Computed values

Au2Sn (Cm), no spin by r²SCAN -> E_form -0.05 eV atom⁻¹
BiRh3S6 (P-1) by r2SCAN+rVV10 -> calculated density 6.45 g/cm^3, cohesive energy 4.42 eV atom⁻¹
Co2BeB (P-6m2), (20-21) surface by r²SCAN -> E_surf 2.28 J/m2
T-lanthanum cuprate (I4/mmm) by r2SCAN linear response, Monte Carlo -> T_N (linear response) 251 K [measured: Néel temperature = 317 K (K2NiF4 type)]
CaMoN3 (C2/m) by r²SCAN -> calculated density 4.23 g/cm^3, E_compound − E_competing phases 115 meV/atom, cohesive energy 5.17 eV atom⁻¹
CoF2 (Pa-3) by r2SCAN+U -> calculated density 4.99 g/cm^3, E_compound − E_competing phases 25 meV/atom [measured: CoF2 (P42/mnm): density = 4.46 g/cm³ (298 K)]
FeRu (R-3m) by r²SCAN -> net spin moment 0.00 μ_B/atom
Pb2InGaTe5 (I4/mcm) by the learned potential PET-MAD, at its own relaxed structure and not DFT's -> equilibrium volume predicted by a machine-learned interatomic potential 33.21 Å3/atom, formation energy from a machine learning potential at its own optimized geometries -0.367 eV atom⁻¹, MLIP energy above competing phases (MLIP-relaxed structures) 121 meV/atom
Au2TaF3 (P21/m) by r²SCAN -> calculated density 10.19 g/cm^3, E_compound − E_competing phases 74 meV/atom, cohesive energy 4.93 eV atom⁻¹, total DOS at the Fermi energy 0.22 per eV per atom
K2Ag (P6/mmm) by r²SCAN -> net spin moment 0.00 μ_B/atom
Gd6WO12 (R-3) by HSE -> theoretical direct band gap 4.46 eV
BeMnO2 (Pna21) by HSE -> cell volume per atom 9.5 Å3/atom
Ba3Si2B6O16 (P-1) by G0W0 with the Bethe-Salpeter equation (from r2SCAN) -> theoretical E_g^opt (G0W0+BSE) 7.14 eV, lowest direct exciton energy (G0W0+BSE) 7.23 eV, theoretical exciton binding energy included in the optical gap 1.54 eV
MnFe3O2(PO4)2 (C2) by r2SCAN+U (remark: not an altermagnet) -> transport spin polarization for the optimal current direction 0.00 %, maximum altermagnetic spin splitting 0.00 eV, average altermagnetic spin splitting 0.000 eV
Sr3Fe2O5F2 (I4/mmm) by HSE -> theoretical direct band gap 3.70 eV, calculated density 5.06 g/cm^3, E_compound − E_competing phases 28 meV/atom
Mg3Ga2O4 (Pm) by r²SCAN -> E_form -2.32 eV atom⁻¹
Fe3GaO4F4 (Pmc21) by r2SCAN+U -> shear modulus μ 39 GPa, modulus of elasticity 104 GPa
CaAl2C2(01-12) surface (P-3m1) by r²SCAN -> E_surf 1.57 J/m2
La2SiOSe4 (P21), no spin by r2SCAN+rVV10 -> E_form -2.10 eV atom⁻¹
SrRuO3(O2) (C2/m) by r²SCAN -> theoretical direct band gap 0.72 eV
Ba2Cu2Se3 (P4212) by r²SCAN -> E_form -1.39 eV atom⁻¹
Hf2TiO6 (C2/c), no spin by r²SCAN -> calculated density 8.60 g/cm^3, cohesive energy 7.44 eV atom⁻¹
CaB2O4 (P21) by r²SCAN -> bulk modulus B_0 173 GPa
LiBrF4 (P4/nmm) by HSE -> theoretical band gap 4.78 eV
BeAlVO4 (Pnma) by r2SCAN+U -> net spin moment 0.00 μ_B/atom
CaRhF6 (R-3) by HSE -> theoretical band gap 2.25 eV
Sr2YCoO5 (P21) by r2SCAN+U -> E_form -2.78 eV atom⁻¹
Sc2VN3 (C2/m), double counting: fixed, bands: pbesol, kelvin: 600 by PBEsol+DMFT at 600 K with a fixed double counting -> share of the density of states projected onto magnetic ions at the poorer gap edge in dynamical mean-field theory (0 if there is no gap or a wide band sets it) 0.00 %
Cu3InO6 (P-3m1) by r²SCAN -> calculated density 5.79 g/cm^3, cohesive energy 3.94 eV atom⁻¹
SmTc2Si2 (I4/mmm), no spin by r²SCAN -> bulk modulus B_0 145 GPa
TaPtCu(1 1 0) surface (Pnma) by r²SCAN -> E_surf 2.14 J/m2
InAlSi2S6 (R3) by r²SCAN -> E_form -0.81 eV atom⁻¹